Calculated properties

| formula | case | functional | remark | nuclear quadrupole coupling constant C_Q of ⁷¹Ga [MHz] |
|---|---|---|---|---|
| amorphous In-Ga mixed oxide with a molar In-to-Ga ratio of 1:5 | Ga atom (bonded to 4 O; 3.61 Å from the defect) at an O vacancy with one H 2.2 Å away (charge -1; as H on metal; the missing O was bonded to 3 Ga; the metals nearest to the vacant site are Ga at 1.5 Å, Ga at 1.6 Å, Ga at 2.2 Å, In at 3.2 Å and Ga at 3.4 Å) | LAK on r2SCAN geometries | such values missed their lab check; a learned potential made the glass; metals trap two of the electrons, and in HSE06 such forms are almost never as stable as charge +1 | 23.3 |
| a-InGaZnO₄ (cooling rate 3 K/ps) | Ga atom (bonded to 4 O; 3.73 Å from the defect) at interstitial H (charge +1; as a hydroxyl; nearest metals Ga at 2.2 Å, Zn at 2.4 Å, Zn at 2.4 Å, Zn at 2.5 Å and In at 2.7 Å) | LAK on r2SCAN geometries | such values missed their lab check; a learned potential made the glass | -10.9 |